First-principles data

We ran rVV10 on GeSbSe₃ (space group R3̄) and found that its C44 is 12.43 GPa and its VRH Poisson's ratio is 0.287.
We ran PET-OMAD-S (machine-learned potential) on ordered In₀.₂₅Al₀.₇₅Sb₀.₅As₀.₅ (space group R3m) and found that its C44 is 23.66 GPa, its VRH Poisson's ratio is 0.284, its estimated Vickers hardness (empirical correlation) is 4.195 GPa, its polycrystalline longitudinal elastic wave velocity v_l is 4.529 km s⁻¹, its aggregate shear-wave velocity V_S is 2.488 km s⁻¹ and its Debye temperature (elastic) is 274.4 K.